{"compound": "HfVW", "space_group": "No. 74", "system": "(013) facet", "method": "r²SCAN", "work function [eV]": 3.94}
{"compound": "PbMg2Cl6", "space_group": "No. 162", "method": "AFQMC on cohesion (with the RPA's size correction)", "AFQMC cohesive energy [eV/atom]": 3.552, "proportion of the cohesion energy arising from correlation effects [%]": 29}
{"compound": "blossite (copper divanadate)", "method": "r²SCAN", "magnetic moment [Bohr magnetons per atom]": 0.00}
{"compound": "RbCO2F", "space_group": "No. 11", "method": "r²SCAN", "shear modulus of elasticity [GPa]": 5, "elastic modulus [GPa]": 14}
{"compound": "Au2RhIn", "space_group": "No. 123", "system": "(212) facet", "method": "r²SCAN", "surface energy σ [J/m²]": 1.26}
{"compound": "anti-K2NiF4-type Ba4As2O", "system": "(101) facet", "method": "r2SCAN+rVV10", "surface energy σ [J/m²]": 0.57}
{"compound": "Ca2ZnGe3", "space_group": "No. 194", "system": "(10-14) facet", "method": "r²SCAN", "surface energy σ [J/m²]": 0.80}
{"compound": "Li2HgSnTe4", "space_group": "No. 121", "method": "r²SCAN", "E_f [eV/atom]": -0.58}